First-principles data

Li$_{4}$Pt$_{7}$As$_{6}$ (211) surface (Im$\bar{3}$m) | r2SCAN | work function Φ 4.31 eV
Fe$_{4}$CoAl (101) surface (P4/mmm) | r2SCAN | work function Φ 4.07 eV
TaAu12 (Im-3), (110) surface | r2SCAN | work function Φ 4.89 eV
Heusler HoPd2Sn (311) | r2SCAN | work function Φ 3.93 eV
RhSn$_{4}$ (112) surface (I4$_{1}$/acd) | r2SCAN | work function Φ 4.22 eV
Co$_{14}$Al (001) surface (P4$_{2}$/mnm) | r2SCAN | work function Φ 4.44 eV
Sr$_{3}$Ge$_{2}$ (100) surface (P4/mbm) | r2SCAN | work function Φ 2.62 eV
Ta$_{4}$Ni$_{2}$Rh$_{3}$Ir$_{7}$ (112) surface (P$\bar{4}$m2), spin-paired calculation | r2SCAN | work function Φ 4.62 eV
CaAl$_{3}$ (01$\bar{1}$2) surface (R$\bar{3}$m) | r2SCAN | work function Φ 3.43 eV
InMo$_{3}$O$_{6}$ (0001) surface (P6$_{3}$22) | r2SCAN | work function Φ 2.90 eV
FeV$_{3}$N$_{4}$ (0001) surface (P$\bar{6}$m2) | r2SCAN | work function Φ 5.92 eV
Nd$_{5}$NSe$_{4}$ (31$\bar{2}$) surface (C2/m) | r2SCAN | work function Φ 2.36 eV
Pb$_{10}$Ir$_{6}$O$_{27}$ (11$\bar{2}$0) surface (R3m) | r2SCAN | work function Φ 5.13 eV
Ta$_{3}$C$_{2}$ (10$\bar{1}$2) surface (P$\bar{3}$m1) | r2SCAN | work function Φ 3.87 eV
HfTa2C3 (C2/m), (131) surface | r2SCAN | work function Φ 3.31 eV
Gd$_{4}$Cu$_{2}$O (100) surface (I4/mmm) | r2SCAN | work function Φ 2.86 eV
Pt$_{3}$Ag$_{2}$Au$_{4}$ (001) surface (C2/m) | r2SCAN+rVV10 | work function Φ 5.20 eV
Ir$_{2}$FeAl (331) surface (Fm$\bar{3}$m) | r2SCAN | work function Φ 4.94 eV
Ho$_{2}$ScNi$_{2}$ (0001) surface (R$\bar{3}$), spin-paired calculation | r2SCAN | work function Φ 3.15 eV
Ru$_{2}$Al$_{2}$Si (105) surface (I4/mmm) | r2SCAN | work function Φ 4.64 eV
CsCl-type NiSi (110) surface, spin-paired calculation | r2SCAN | work function Φ 4.74 eV; vs expt.: NiSi (Pnma): work function = 4.82 eV
TaNi$_{4}$PtTe$_{2}$ (001) surface (I4/mmm), spin-paired calculation | r2SCAN | work function Φ 4.29 eV
Ca2IrO4 (P-62m), (10-10) surface | r2SCAN | work function Φ 4.23 eV
TaMoN (001) surface (P4/nmm) | r2SCAN | work function Φ 2.68 eV